Computed values

tetragonal CsZr4O4(AsO4)3(0 0 1) surface in P-42m by r2SCAN (remark: may be polar) => surface energy 0.65 J/m²
trigonal Cd3Te2S in P31m by HSE06 => calculated least direct gap 1.20 eV
monoclinic Pd8AuGe2 in C2/m by r2SCAN => product of λ and the phonons' mean square energy in r2SCAN 40 meV², logarithmic mean energy of the phonons that couple in r2SCAN 10.7 meV
orthorhombic MnIrSn(0 2 1) surface in Cmcm by r2SCAN => work function 4.18 eV
CdZnAs4 in Pc by HSE06 => calculated least direct gap 1.67 eV
cubic Li3AgTa2Nb2O12 in Pn-3 by HSE06 => calculated band gap 3.66 eV
rhombohedral Zn3Ge2Te5 in R3m by r²SCAN with independent particles and HSE06's gap => spread of the onset of absorption between polarisations 0.14 eV, electronic permittivity by independent particles 13.88, limiting solar efficiency of a film 30 nm thick 22.2 %, absorption coefficient at 589 nm 24.72 per μm
tetragonal vanadium(V) oxide in P4/n by G₀W₀@r²SCAN => calculated least direct gap by G0W0 with spin-orbit coupling 2.63 eV, calculated excess of the least direct gap over the band gap by G0W0 with spin-orbit coupling 0.00 eV
trigonal Nb2In7N in P-3m1 by r2SCAN => volume 21.8 Å³ per atom
monoclinic SrAlNbO5 in C2/c by a learned potential, harmonic, on a structure that the potential relaxed and DFT didn't => lowest optical phonon at Γ (negative if imaginary) by a learned potential 63 cm⁻¹, highest phonon at Γ without the LO shift by a learned potential 943 cm⁻¹, lowest phonon among the waves that double the cell (negative if imaginary) by a learned potential 39 cm⁻¹, most imaginary phonon (negative, or 0 if there is none) by a learned potential 0 cm⁻¹, top of the phonon spectrum by a learned potential 945 cm⁻¹, mean phonon frequency by a learned potential 392 cm⁻¹
CsZn2AlTe4 in P2/c by HSEsol => static permittivity 7.9
LuS2 in P4/nmm by vdW-DF3-opt2 => net moment 0.00 μB per atom
rhombohedral Bi4Te3S3 in R3m by r²SCAN+rVV10 => density 7.20 g/cm³, energy above competing phases 14 meV/atom, cohesive energy 3.05 eV/atom
hexagonal PrCu2Ga3 in P6/mmm by r2SCAN => energy of formation -0.45 eV per atom
orthorhombic Co7ZnB4(2 1 1) surface in Amm2 by r2SCAN => surface energy 2.47 J/m²
orthorhombic palladium phosphide sulfide in Pbcn by r²SCAN+rVV10 => net moment 0.00 μB per atom